Simulation summary

Within PBEsol, Pd_Ag in AgMgSn in I4/mmm (substituted fraction x = 1/10) is found to have a DOS near EF (about ±0.4 eV) of 0.354 states/eV per atom.
Pt_Ga in chalcopyrite AgGaS2 in I-42d (substituted fraction x = 1/8) was studied in LDA (remark: doubtful: the moment doesn't fit the electron count, so bands are partly filled on this k-mesh), where its total spin magnetic moment of the cell equals 0.502 μ_B and its largest on-site spin moment equals 0.167 μ_B.
STeW in Imm2 was studied in HISS, where its theoretical smallest valence-to-conduction band gap at the same k-point equals 1.639 eV and its hole effective mass mh* harmonically averaged over directions equals 0.926 m0.
Ba2HfO8Zr2 in C2/m was studied in HSE06, where its theoretical bandgap energy equals 5.57 eV.
Within SG4, B2CCeCo2 in I4/mmm is found to have a DOS near EF (about ±0.4 eV) of 0.812 states/eV per atom.
Cu2LuO2SScSe in Imm2 was studied in SevenNet-0 (machine-learned potential), where its maximum zone-centre phonon frequency ω_max of the modelled cell equals 580.4 1/cm.
HfMo2O8 in C2/m was studied in rev-vdW-DF2, where its cell volume per atom equals 14.8 Å3/atom.
V substituting for Ti in Cs2TiF6 in Fm-3m (1 in 4) was studied in r2SCAN+D3(BJ) (remark: doubtful: the run may have ended in a false, metastable or unconverged electronic or spin state), where its substitution energy equals 3.05 eV.
Within r²SCAN, a (11-20)-oriented HgS2SeZn2 surface in P3m1 (d_slab = 6.0 Å) is found to have a theoretical smallest valence-to-conduction band gap at the same k-point of 1.954 eV.
Within r2SCAN+D3(BJ), Br2ClIn in P1 is found to have a cell length a of 6.588 angstrom, a b-axis length of 6.654 angstrom and a c lattice constant of 6.664 angstrom.
V_Sc⁰ (site 1 of 3) in ordered ScTe0.25Se0.75 in Pmmm (32-site supercell, all Δμ = 0 relative to the elemental phases) was studied in r2SCAN+SOC (remark: doubtful: it includes the strain energy of another functional's geometry), where its defect formation enthalpy ΔHf equals -0.04 eV.
Within BEEF-vdW, a (100)-oriented Sn2SrTe3 surface in Immm (d_slab = 9.1 Å) (remark: doubtful: it includes the strain energy of another functional's geometry) is found to have a surface energy of 0.28 J m⁻².
a (001)-oriented F4MgMn surface in C2/c (d_slab = 3.6 Å) was studied in r2SCAN+rVV10, where its largest on-site spin moment equals 4.420 μ_B.
Al2InN7Sc4 in R-3m was studied in PBEsol, where its Voigt–Reuss–Hill shear modulus equals 140.2 GPa, its Hill Young's modulus EH equals 346.3 GPa, its elastic constant C11 equals 422.6 GPa and its elastic constant C12 equals 130.8 GPa.
V_Al⁰ in AlCu2Y3 in P4/mmm (24-site supercell, all Δμ = 0 relative to the elemental phases) was studied in HSE06 (remark: doubtful: it includes the strain energy of another functional's geometry), where its defect formation enthalpy ΔHf equals 1.77 eV.
Within HSE06, the (110) surface of Ni5CuAl4 in P4/mmm (8.1 Å film) (remark: doubtful: it includes the strain energy of another functional's geometry) is found to have a surface energy of 1.75 J m⁻².
Bi substituting for Ir in NbIr3 in Pm-3m (1 in 24) was studied in HSE06, where its DOS near EF (about ±0.4 eV) equals 0.273 states/eV per atom.
ordered SrMo0.5W0.5O3 in C2/m was studied in r²SCAN (remark: doubtful), where its energy of mixing ΔE_mix (reference states: SrMoO3 and SrWO3, both in space group Imma) equals -17.81 meV per atom.
GeSe2Te3Y6 in C2/m was studied in HSE06 (remark: doubtful: it includes the strain energy of another functional's geometry), where its E_f equals -1.70 eV per atom.
Within PET-OMat-S+D3(BJ) (machine-learned potential), a (101)-oriented ordered Li2S0.5Se0.5 surface in P4/mmm (d_slab = 13.4 Å) is found to have a surface energy of 0.59 J m⁻².
Within r²SCAN, V_Pd⁰ in AuBiPdPt in F-43m (32-atom simulation cell) (remark: doubtful) is found to have a DOS near EF (about ±0.4 eV) of 0.363 states/eV per atom.
Within HSE06, ordered Hf0.2Zr0.1Ti0.7Zn in I4mm (remark: doubtful: it includes the strain energy of another functional's geometry) is found to have an E_f of -0.18 eV per atom.
A neutral Rb vacancy in Rb2OsF6 in P-3m1 (27-atom cell, from the pure elements) was studied in r2SCAN+rVV10 (remark: doubtful: the cell's symmetry or starting geometry may have kept it from a lower structure), where its defect formation enthalpy ΔHf equals 3.45 eV.
Te_S in AgPt2S4 in I4_1/amd (substituted fraction x = 1/16) was studied in v2-sregTM, where its DOS near EF (about ±0.4 eV) equals 0.504 states/eV per atom.
The (101) surface of Nb5WMn4 in P4/mmm (9.0 Å film) was studied in PBEsol, where its vacuum work function equals 4.19 eV.
P substituting for O (4-fold site) in LiScSi2O6 in C2/c (1 in 24) was studied in HSE06, where its theoretical largest spacing between adjacent energy levels near the Fermi level equals 2.274 eV, its theoretical highest occupied to lowest unoccupied eigenvalue gap equals 2.021 eV, its total spin magnetic moment of the cell equals 1 μ_B and its largest on-site spin moment equals 0.382 μ_B.
Zn_Ga in CGaNb2 MAX phase in P6_3/mmc (substituted fraction x = 1/8) was studied in r2SCAN+D3(BJ), where its DOS near EF (about ±0.4 eV) equals 0.380 states/eV per atom.
Within sX-LDA, a (010)-oriented MgS3Zn2 surface in Imm2 (d_slab = 5.8 Å) is found to have a theoretical bandgap energy of 3.36 eV.
Within HSE06, a neutral In vacancy (site 2 of 2) in In3AlN4 in Amm2 (32-atom cell, from the pure elements) (remark: doubtful: it includes the strain energy of another functional's geometry) is found to have a defect formation enthalpy ΔHf of 6.13 eV.
Within r2SCAN+rVV10, CoNiRu in C2/m is found to have a magnetic moment of 1.05 μB per atom.
Within HSE06, the (010) surface of AuTe2Cl in Cm (8.0 Å film) is found to have an IP of 6.08 eV.
La_Ca in Al3Ca2Rh in R-3m (substituted fraction x = 1/8) was studied in r2SCAN+SOC, where its DOS near EF (about ±0.4 eV) equals 0.488 states/eV per atom.